{"formula": "Y2O3", "sg": "R3m", "case": "at 2 GPa", "xc": "PBEsol", "H − H(R-3c) [meV per atom]": 93.70}